Simulation summary

Within r²SCAN, Sr4Si4C3 (P21) (temperature: 400) is found to have a κL along c at 400 K (r2SCAN-BTE) of 0.48 W/mK.
Within r²SCAN, zinc blende gallium(III) nitride (F4̄3m) (temperature: 400) is found to have a κL along c at 400 K (r2SCAN-BTE) of 162.37 W/mK.